Crystal	Case	Method	Remark	¹⁷O QCC (C_Q) [MHz]
low-density a-InGaZnO4 (ρ = 4.75 g/cm³)	O atom (bonded to 1 In, 1 Ga and 2 Zn; 3.23 Å from the defect) at an O vacancy (charge +2; the missing O was bonded to 1 In, 1 Ga and 2 Zn; nearest metals Zn at 2.0 Å, Ga at 2.1 Å, Zn at 2.1 Å, In at 2.9 Å and Zn at 3.1 Å)	LAK on r2SCAN geometries	such values missed their lab check; a learned potential made the glass	3.62